According to r2SCAN ΔSCF on r2SCAN+rVV10 geometries, an F atom (in CHF2; bonded to C; accepting an H bond from O; one of 2 alike) of reacted CF2 (turned into CHF2 (with H from the slab, on O)) on fully oxygen-covered TiN(111), with the O adatoms extending the N sublattice and a third of them carrying H (coverage 1.08 per nm²) (remark: not checked against measurements; an idealized termination; other products may be lower) has an initial-state part of the F 1s shift (relative to F bonded to C in gaseous CF2, after adding the adsorbate-free surface's work function) of -1.80 eV.
At the r2SCAN ΔSCF on r2SCAN+rVV10 geometries level, an F atom (in F3S, which has no bond to the surface; bonded to S; F-S 1.53 Å) of reacted SF6 (split into F3S (with no bond to the surface) and 3 × F (on Ga)) on bare GaAs(110) (coverage 0.74 per nm²) (remark: not checked against measurements; other products may be lower) shows an initial-state part of the F 1s shift (relative to F bonded to S in gaseous SF6) of 1.33 eV.
At the r2SCAN ΔSCF on r2SCAN+rVV10 geometries level, an F atom (bonded to Cl; F-Cl 1.70 Å) of intact adsorbed ClF3 on amorphous HfO2 with 6.7 F per nm² (coverage 0.84 per nm²) (remark: not checked against measurements; one small patch, and a learned potential made the glass; the surface is metastable, as it has a lower form; partly dissociated, with a bond stretched by over 18%; at best metastable, as a reacted form is lower) shows an initial-state part of the F 1s shift (relative to F bonded to Cl in gaseous ClF3, 1.61 Å from its heavy neighbour) of -1.82 eV.
At the r2SCAN ΔSCF on r2SCAN+rVV10 geometries level, an F atom (bonded to 4 La of the surface) of reacted MoF6 (split into F5MoO (with O from the slab, on La) and F (on La)) on adsorbate-free hexagonal La2O3(0001) (coverage 0.83 per nm²) (remark: not checked against measurements; other products may be lower) shows an initial-state part of the F 1s shift (relative to F bonded to Mo in gaseous MoF6) of -2.75 eV.